Simulation summary

Task: estimate the r2SCAN+rVV10 result for cubic BeSe (110) on cubic PbSe (100), lattice match 3.
Answer: W<sub>sep</sub> 0.262 J/m2, shortest film–substrate distance 3.40 Å and interface dipole (ID) -0.0824 eV

Task: estimate the r2SCAN+rVV10 with HSE06 band edges result for Cmc21 SrBi2Ta2O9(100) on Pm-3m KTaO3(100).
Answer: valence band step from KTaO<sub>3</sub> to SrBi<sub>2</sub>Ta<sub>2</sub>O<sub>9</sub> -0.690 eV and conduction band step from KTaO<sub>3</sub> to SrBi<sub>2</sub>Ta<sub>2</sub>O<sub>9</sub> -0.384 eV

Task: estimate the r²SCAN result for aluminum containing dissolved indium at 600 kelvin.
Answer: free energy of solute segregation to grain boundaries -0.479 eV, E<sub>seg</sub>,min -0.772 eV and volume change per dissolved impurity atom 9.99 Å3

Task: estimate the r2SCAN+rVV10 result for hexagonal Mg (10-11) on hexagonal Pt<sub>2</sub>Ge (10-11), lattice match 2.
Answer: W<sub>sep</sub> 3.21 J/m2, shortest film–substrate distance 2.54 Å and work function difference (Mg minus Pt<sub>2</sub>Ge) -1.26 eV

Task: estimate the r2SCAN+rVV10 with HSE06 band edges result for monoclinic Pb<sub>2</sub>O<sub>3</sub> (100) grown on rhombohedral SrCN<sub>2</sub> (01-12).
Answer: valence band step from SrCN<sub>2</sub> to Pb<sub>2</sub>O<sub>3</sub> -0.751 eV and conduction band step from SrCN<sub>2</sub> to Pb<sub>2</sub>O<sub>3</sub> -3.17 eV

Task: estimate the r2SCAN with HSE06 band edges result for the a-Al<sub>2</sub>O<sub>3</sub>–Au<sub>3</sub>Hf interface (remark: a learned potential made the glass; doubtful).
Answer: Schottky barrier Φ<sub>p</sub> 4.01 eV

Task: estimate the r2SCAN+rVV10 result for B2 PrMg (110) on orthorhombic SrZrO<sub>3</sub> (010) (remark: this method failed a lab check: work of separation).
Answer: W<sub>sep</sub> 1.34 J/m2

Task: estimate the r2SCAN+rVV10 result for tetragonal NbPd<sub>3</sub> (112) on hexagonal WC (10-10), lattice match 3.
Answer: W<sub>sep</sub> 4.46 J/m2, shortest film–substrate distance 2.02 Å and work function difference (NbPd<sub>3</sub> minus WC) -0.572 eV

Q: What does r2SCAN+rVV10 give for Fm-3m Rh(110) on P-4m2 InGaSb2(100) [zincblende (110)] (remark: this method failed a lab check: work of separation)?
A: The W<sub>sep</sub> is 3.30 J/m2.

Task: estimate the r2SCAN+rVV10 result for α-Ti<sub>3</sub>SiC<sub>2</sub> (0001) on cubic BAs (110) (remark: this method failed a lab check: work of separation).
Answer: W<sub>sep</sub> 3.62 J/m2

Task: estimate the r²SCAN result for ZnIn2SnO6 in Ibca.
Answer: formation energy from the elements -1.8 eV atom⁻¹

Q: What does r²SCAN give for a film of ErSb on BeTe (110)?
A: The interfacial energy is -0.0479 J/m2.

Q: What does r2SCAN+rVV10 give for a film of Sc (0001) on LaOBr (001) (matlockite structure) (remark: this method failed a lab check: a work of adhesion's change between two substrates)?
A: The W<sub>sep</sub> is 0.800 J/m2, the work of adhesion (limited to the metal's work of cohesion) is 0.799 J/m2 and the Young's contact angle is 118 deg.

Task: estimate the r2SCAN+rVV10 with HSE06 band edges result for HfO<sub>2</sub> (010) (Pbca) grown on trigonal CaSb<sub>2</sub>O<sub>6</sub> (10-12).
Answer: valence band step from CaSb<sub>2</sub>O<sub>6</sub> to HfO<sub>2</sub> -0.410 eV and conduction band step from CaSb<sub>2</sub>O<sub>6</sub> to HfO<sub>2</sub> 0.796 eV

Q: What does r²SCAN give for Fe<sub>5</sub>Ni<sub>4</sub> in I4/mmm, #139?
A: The D<sub>calc</sub> is 8.43 g/cm3, the E<sub>hull</sub> (compound itself excluded from the hull) is 9 meV atom⁻¹, the cohesive energy (E<sub>coh</sub>) is 4.75 eV atom⁻¹ and the density of states at the Fermi level is 0.64 per eV per atom.

Q: What does r2SCAN+rVV10 give for trigonal Co<sub>2</sub>AlSi<sub>2</sub> (0001) on orthorhombic Ta<sub>3</sub>N<sub>5</sub> (001) (remark: this method failed a lab check: work of separation)?
A: The W<sub>sep</sub> is 1.92 J/m2.